Computed values

rhombohedral C3I3N3 in R-3c, at 4.5 gigapascals
functional: rVV10
m_h* (harmonic average over directions): 1.389 mₑ